| Compound | Space group | Functional | Result |
|---|---|---|---|
| RbBaCl3 | R3c | r²SCAN+rVV10 | formation energy per atom -2.64 eV atom⁻¹ |
| BaV(PO4)2 | C2/m | r²SCAN+U shifted to the HSE06 gap | refractive index n for 589 nm light polarised at 16° to the c axis 1.80; real part of the refractive index at 589 nm with the electric field 3° off the b axis 1.81; n(589 nm) at 22° from the a axis 1.96 |
| MnPaAsO6 | P-31c | r²SCAN+U | mean atomic volume 12.2 A^3/atom |
| LaNiZn4 | P-6m2 | r²SCAN | 5d orbital population per La atom (occupied states) 3.1; normalized first moment of the occupied La 5d projected density of states about EF -2.17 eV; 4f orbital population per La atom (occupied states) 0.2; normalized first moment of the occupied La 4f projected density of states about EF -1.62 eV; 3d orbital population per Ni atom (occupied states) 9.0; normalized first moment of the occupied Ni 3d projected density of states about EF -1.56 eV |